DFT results

DFT (PBEsol) gives tetragonal RhCuAl₄ (I422) a cell parameter a of 5.979 Å, a c-axis lattice parameter of 4.996 Å, a crystallographic density Dx of 5.102 g/cm³, an avg. NN distance rNN of 2.539 Å and a shortest interatomic contact of 2.498 Å.
DFT-LDA predicts that Al at the Si position in wurtzite Si₀.₅Ge₀.₅ (1 in every 18 substituted) has a cell parameter a of 3.881 Å, a c-axis lattice parameter of 6.442 Å, a doped-site bond distance d_avg, averaged over the 4 nearest neighbours of 2.429 Å and a relative change in volume per atom of 0.493 %.
r2SCAN meta-GGA gives Bi substituting for Sn in SnSi5 (P3m1) (1 in 4) a cell parameter a of 3.989 Å, a c-axis lattice parameter of 9.761 Å, a doped-site bond distance d_avg, averaged over the 4 nearest neighbours of 2.644 Å and a relative change in volume per atom of 0.428 %.
DFT (PBEsol) gives a (001)-cut slab of CuAsS (thickness t ≈ 11 Å) a cell parameter a of 3.755 Å, a unit-cell parameter b of 11.25 Å, an avg. NN distance rNN of 2.214 Å and a thickness t measured between outermost atomic centres of 9.741 Å.